First-principles data

Ti on Al's site near the interface of amorphous Al2O3 on amorphous InGaZnO4, 0.5 Å into the amorphous Al2O3 from interface 2, at a site bonded to 4 O; HSE (remark: one site in one model; one charge is only metastable; this method missed its lab check; includes rebonding); vertical level above valence band of amorphous InGaZnO4 (charge 0 to +1): 2.52 eV; relaxation energy after the vertical transition (charge 0 to +1): 1.25 eV; mass-weighted displacement ΔQ between the charge states (+1/0): 3.4 amu^½ Å
interstitial O atom in the vicinity of the a-SiO2/a-InGaZnO4 interface, InGaZnO4 (amorphous), 4.7 Å in from interface 1, first coordination shell 1 In + 1 O + 1 Zn at defect charge +2 vs. 1 Ga + 1 In + 1 Zn at -2; HSE (remark: one site in one model; not converged with the cell's size; its depth differs with its charge; this method missed its lab check; includes rebonding); vertical level above valence band of amorphous InGaZnO4 (charge +1 to 0): 3.46 eV; relaxation energy after the vertical transition (charge +1 to 0): 2.19 eV; mass-weighted displacement ΔQ between the charge states (+1/0): 19.8 amu^½ Å